Calculated properties

[MACE-MPA-0 (machine-learned potential)] SrLuAgSe3 in Cmcm: V/N = 25.2 Å^3/atom
[GGA-PBEsol] ordered V2In0.5Ga0.5 in C2/m: V/N = 14.5 Å^3/atom